Computed values

ZrNbCB (P4/mmm) / MACE-MPA-0 (machine-learned potential) / E_f -0.55 eV/atom
V4NbC4 (I4/m) / PET-OMat-S (machine-learned potential) / E_f -0.54 eV/atom
CN₂V₃ (Ima2) / DFT (r2SCAN) / E_f -0.85 eV/atom
Au₃MgMnSn (R3m) / N12 (remark: not the ground state) / E_f -0.02 eV/atom
AgF₂Li (P6₃/mmc) / DFT (r2SCAN) / E_f -2.15 eV/atom
AgHg2InTe4 (I-42m) / MS0 / E_f -0.28 eV/atom
Br₅Cs₂ITh (Cm) / DFT (PBEsol) / E_f -1.91 eV/atom
AuCdCsSe₂ (Cmme) / SevenNet-0 (machine-learned potential) / E_f -0.72 eV/atom